Within rev-vdW-DF2, Ir(211): O<sub>2</sub>* → 2 O* (remark: it probably has a faster way to split) is found to have an oxygen–oxygen distance in the transition structure (bond being broken) of 1.54 Å, a magnitude of the TS imaginary frequency with the slab atoms held fixed of 365 1/cm, a net charge on the adsorbate at the saddle point (Bader partitioning) of -0.78 e and a zero-point energy correction to the forward activation energy of -0.03 eV.
Within rev-vdW-DF2, the reaction O2* → 2 O* on Rh(211) (remark: it probably has a faster way to split) is found to have an oxygen–oxygen distance in the transition structure (bond being broken) of 1.72 Å, a magnitude of the TS imaginary frequency with the slab atoms held fixed of 390 1/cm, a net charge on the adsorbate at the saddle point (Bader partitioning) of -0.84 e and a zero-point energy correction to the forward activation energy of -0.03 eV.
H<sub>2</sub>O<sub>2</sub>(ads) → 2 OH(ads) on Cu(111) was studied in rev-vdW-DF2, where its oxygen–oxygen distance in the transition structure (bond being broken) equals 1.53 Å, its magnitude of the TS imaginary frequency with the slab atoms held fixed equals 138 1/cm, its net charge on the adsorbate at the saddle point (Bader partitioning) equals -0.07 e and its zero-point energy correction to the forward activation energy equals -0.03 eV.
the bond scission of adsorbed O<sub>3</sub> that gives O<sub>2</sub>* and O* on platinum (111) was studied in rev-vdW-DF2 (remark: it probably has a faster way to split), where its oxygen–oxygen distance in the transition structure (bond being broken) equals 1.45 Å, its magnitude of the TS imaginary frequency with the slab atoms held fixed equals 87 1/cm, its net charge on the adsorbate at the saddle point (Bader partitioning) equals -0.66 e and its zero-point energy correction to the forward activation energy equals -0.01 eV.
Within rev-vdW-DF2, O<sub>2</sub>* → 2 O* on Al/Ir-terminated IrAl(110) (remark: it probably has a faster way to split; the saddle is mainly another motion than the bond's breaking) is found to have an oxygen–oxygen distance in the transition structure (bond being broken) of 1.49 Å, a magnitude of the TS imaginary frequency with the slab atoms held fixed of 58 1/cm, a net charge on the adsorbate at the saddle point (Bader partitioning) of -1.23 e and a zero-point energy correction to the forward activation energy of -0.01 eV.